| crystal | space group | system | functional | remark | ¹⁷O hyperfine coupling (A$_{xx}$ + A$_{yy}$ + A$_{zz}$)/3 [MHz] | b(¹⁷O) in A∥ = a + 2b [MHz] | ¹⁷O NQCC [MHz] | site spin magnetisation (Voronoi-cell integration) [electrons] |
|---|---|---|---|---|---|---|---|---|
| alpha-quartz SiO$_2$ | P3$_2$21 | iridium dopant on a silicon site, charge 0, spin 3/2, about C1 symmetry, nucleus: O with 1 Si at 1.62 Å and 1 Ir at 1.86 Å, 1.86 Å from the atom with the most spin, mean of 2 alike | PBEsol on HSE06 geometries | - | -4.63 | -7.44 | -4.38 | 0.261 |
| monoclinic HfO$_2$ | P2$_1$/c | complex formed by fluorine in an interstitial position and a nitrogen dopant on an oxygen site, charge -1, spin 1/2, on the O site with 3 Hf at a mean 2.08 Å, about C1 symmetry, nucleus: O with 3 Hf at 2.04 to 2.09 Å, 2.44 Å from the atom with the most spin | PBEsol on HSE06 geometries | this charge is never the stable one | -28.6 | -14.2 | 0.72 | 0.088 |